Simulation summary

When the second transition state in the aqueous cleavage of the Si-N bond of Si(NHSiH3)(OH)2-NHSiH3 (a cluster model of silicon nitride) by two HF (3 further explicit waters, etchant at 1 mol/L, its parts already together, associative path; at this point: Si-N breaks) is calculated with ωB97M-V/SMD//B3LYP-D4, the WBI of the Si–N bond to the leaving group is 0.14, the net atomic charge of the silicon centre from intrinsic atomic orbitals is 1.91 e and the partial charge on the leaving nitrogen from intrinsic atomic orbital analysis is -0.99 e.